DFT results

With GGA-PBEsol, we obtain for a Bi1 S2 Sc1(0 1 0) slab (space group #15) (7.3 Å thick) (remark: doubtful) a DOS near E<sub>F</sub> (about ±0.4 eV) of 0.188 states/eV per atom. Calculations on yttrium at the tantalum position (YTa) in rock-salt tantalum monocarbide (space group #225) (substitution level 1/16) with r²SCAN yield a DOS near E<sub>F</sub> (about ±0.4 eV) of 0.310 states/eV per atom. With OFR2, we obtain for nitrogen at the sulfur position (NS) (site 6 of 8) in Hf2 S8 Ta1 Zr1 (space group #8) (substitution level 1/16) a DOS near E<sub>F</sub> (about ±0.4 eV) of 0.209 states/eV per atom. With vdW-DF2, we obtain for C1 Ge5 Si6 (space group #6) a DOS near E<sub>F</sub> (about ±0.4 eV) of 0.067 states/eV per atom. With GGA-PBEsol, we obtain for Cr4 Fe1 Ir4 (space group #44) a DOS near E<sub>F</sub> (about ±0.4 eV) of 1.236 states/eV per atom, a G<sub>VRH</sub> of 168.3 GPa, an E<sub>VRH</sub> of 431.2 GPa, a highest phonon frequency at q = 0 for the cell used in the calculation of 266.4 cm⁻¹, a ν (Hill average) of 0.281 and an aggregate compressional wave velocity V<sub>P</sub> of 6.013 km/s. Calculations on molybdenum at the niobium position (Mo<sub>Nb</sub>) in C1 In1 Nb1 V1 (space group #164) (substitution level 1/8) with HSE (remark: doubtful: the average over energy may be far from the value at the Fermi level itself, and can even change the other way) yield a DOS near E<sub>F</sub> (about ±0.4 eV) of 0.409 states/eV per atom. With HSE, we obtain for neutral tungsten on the molybdenum site (WMo) (next to 1 Ge and 9 Si) in Ge1 Mo2 Si7 W2 (space group #99) (simulation box of 48 atoms) a DOS near E<sub>F</sub> (about ±0.4 eV) of 0.074 states/eV per atom. With HSE, we obtain for WRh2Al (space group P4/mmm) a DOS near E<sub>F</sub> (about ±0.4 eV) of 0.210 states/eV per atom, a G<sub>VRH</sub> of 161.0 GPa, an E<sub>VRH</sub> of 403.9 GPa, an elastic stiffness constant C<sub>11</sub> of 536.0 GPa, an elastic stiffness constant C<sub>12</sub> of 123.8 GPa and an elastic stiffness constant C<sub>13</sub> of 178.9 GPa.